Simulation summary

Ag₂Cu₂Al (P3m1), Au replacing Cu (Au_Cu) (site 4 of 4), 6.25% Au substitution by MS-B86bl → mean density of states in a window of roughly ±0.4 eV centred on EF 0.273 states/eV per atom
Ti₂W₂Co₂NiPt (Cmmm) by optPBE-vdW → mean density of states in a window of roughly ±0.4 eV centred on EF 1.006 states/eV per atom, ΔE_mix vs. Pmmm TiWCoPt and Pmmm TiWCoNi -0.634 meV atom⁻¹
Pt₆Te₇I (R3m), dopants on mutually distant sites by HSE06 → mean density of states in a window of roughly ±0.4 eV centred on EF 0.262 states/eV per atom
Zr₇As₄ (P1̄), neutral As vacancy defect (Vac_As) (site 3 of 4), 44-atom simulation cell by HSE12s → mean density of states in a window of roughly ±0.4 eV centred on EF 0.572 states/eV per atom